First-principles data

crystal, symmetry, method, computed largest gap near EF [eV], computed HOMO-LUMO energy gap ΔEHL [eV], experimental value
tetragonal BaTiO3, P4mm, ωB97X, 8.334, 8.334, band gap = 3.3 eV (tetragonal)